DFT results

formula, symmetry, case, theory, remark, result
InP (indium(III) phosphide), "F4̄3m, No. 216", "S on P's site at the In core of the perfect 60° dislocation, Burgers vector 1/2⟨110⟩, line along ⟨110⟩, glide plane (111), core structure: glide set, with a 5/7 ring and a single period, one defect per 16.7 Å of line", DFT (r2SCAN), "this method missed its lab check in Si; includes the potential of a charged line, which depends on the cell", "E_b to the dislocation (q = +1, E_b > 0 attractive) 0.19 eV"
Si (silicon), "Fd3̄m, No. 227", "Li interstitial at the interstitial-type Frank partial dislocation, Burgers vector 1/3⟨111⟩, line along ⟨110⟩, fault plane (111), core structure: 5/7 ring, with every atom fourfold, one defect per 15.4 Å of line", dielectric-dependent r2SCAN hybrid on r2SCAN geometries, the same calculation in r2SCAN missed its lab check, "E_b to the dislocation (q = +1, E_b > 0 attractive) 0.30 eV"
SiC (silicon carbide), "P6₃mc, No. 186", "substitutional N on the Si site at the Si-core 90° Shockley partial in the basal plane, 4H polytype, Burgers vector 1/3⟨1-100⟩, line along ⟨11-20⟩, glide plane (0001), core structure: glide set, with the single-period reconstruction, one defect per 12.3 Å of line", DFT (r2SCAN), "this method missed its lab check in Si; the clean core has a lower form, which was corrected for", "segregation energy from the bulk (charge state +1) to the dislocation core (charge state 0), Fermi level at mid-gap, sign chosen so that positive means attraction 3.44 eV; E_b to the dislocation (q = +1, E_b > 0 attractive) 2.92 eV; E_b to the dislocation (q = 0, E_b > 0 attractive) 3.47 eV; E_b to the dislocation (q = -1, E_b > 0 attractive) 3.78 eV"
BAs (boron arsenide), "F4̄3m, No. 216", "Cd_B at the B core of the 30° Shockley partial dislocation, Burgers vector 1/6⟨112⟩, line along ⟨110⟩, glide plane (111), core structure: glide set, with its core atoms paired along the line, one defect per 13.5 Å of line", HSE06 on r2SCAN geometries, "the same calculation in r2SCAN missed its lab check in Si; includes the potential of a charged line, which depends on the cell", "E_b to the dislocation (q = -1, E_b > 0 attractive) 1.03 eV; E_b to the dislocation (q = +1, E_b > 0 attractive) 1.77 eV"
GaAs (gallium(III) arsenide), "F4̄3m, No. 216", "Fe_Ga at the perfect screw dislocation, Burgers vector 1/2⟨110⟩, line along ⟨110⟩, core structure: glide set, reconstructed with a double period, one defect per 16.0 Å of line", DFT (r2SCAN), this method missed its lab check in Si, "segregation energy to the dislocation with E_F at VBM + 0.14 eV, sign chosen so that positive means attraction 0.26 eV; segregation energy to the dislocation with E_F at VBM + 0.79 eV, sign chosen so that positive means attraction 0.49 eV"
ZnS (zinc sulphide), "F4̄3m, No. 216", "Ag interstitial at the S-core 30° Shockley partial dislocation, Burgers vector 1/6⟨112⟩, line along ⟨110⟩, glide plane (111), core structure: glide set, unreconstructed, one defect per 15.2 Å of line", HSE06 on r2SCAN geometries, "the same calculation in r2SCAN missed its lab check in Si; includes the potential of a charged line, which depends on the cell", "segregation energy to the dislocation with E_F at VBM + 1.42 eV, sign chosen so that positive means attraction 2.22 eV; segregation energy to the dislocation with E_F at VBM + 3.14 eV, sign chosen so that positive means attraction 2.22 eV"
AlAs (aluminum arsenide), "F4̄3m, No. 216", "Mg_Al at the Al core of the 90° Shockley partial dislocation, Burgers vector 1/6⟨112⟩, line along ⟨110⟩, glide plane (111), core structure: glide set, with the double-period reconstruction, one defect per 16.1 Å of line", dielectric-dependent r2SCAN hybrid on r2SCAN geometries, "the same calculation in r2SCAN missed its lab check in Si; includes the potential of a charged line, which depends on the cell", "segregation energy from the bulk (charge state -1) to the dislocation core (charge state +1), Fermi level at mid-gap, sign chosen so that positive means attraction 0.74 eV"
ZnO (zinc(II) oxide), "P6₃mc, No. 186", "substitutional Sn on the Zn site at a pure-edge threading dislocation (b = a), Burgers vector 1/3⟨11-20⟩, line along [0001], glide plane (1-100), core structure: 8 ring, one defect per 10.4 Å of line", HSE06 on r2SCAN geometries, the same calculation in r2SCAN missed its lab check in Si, "segregation energy to the dislocation with E_F at VBM + 0.21 eV, sign chosen so that positive means attraction 1.14 eV; segregation energy to the dislocation with E_F at VBM + 2.45 eV, sign chosen so that positive means attraction 1.89 eV"